Calculated properties

| crystal | method | remark | static dielectric constant ε_0 |
|---|---|---|---|
| a-Si–C–O–H (12 at.% Si, 30 at.% C, 8 at.% O and 50 at.% H, ρ = 2.108 g/cm³) | DFT-r2SCAN | a learned potential made the glass | 5.08 |